Computed values

Formula; Symmetry; Functional; Remark; Result
As2SSe2; R-3m; LAK; doubtful; average electron effective mass 0.17 m0
tetragonal Y2SiCrO8; I-4, tetragonal; GGA-PBEsol; -; average volume per atom 11.2 Å³ per atom